* BaHSI [#186], neutral H monovacancy, 32-atom cell: PBE0 (remark: doubtful) calculated largest eigenvalue gap in the neighborhood of the Fermi level 2.798 eV
* K$_{2}$Sn$_{4}$SeS$_{7}$ [#1]: hybrid DFT (HSE06) (remark: doubtful: the cells may differ in a second way, such as a distortion that only some of them made, so their differences needn't come from the stated change) mixing energy relative to KSn$_{2}$Se$_{4}$ and KSn$_{2}$S$_{4}$ in the Cm structure 1.881 meV/atom